Computed values

When Hf2N4TiVZr4 (space group Imm2, No. 44) is calculated with PBEsol (remark: doubtful: the cell and its end members may not have kept one structure), the energy of mixing from HfZr2TiN2 and HfZr2VN2 in the Amm2 structure is 0.433 meV/atom.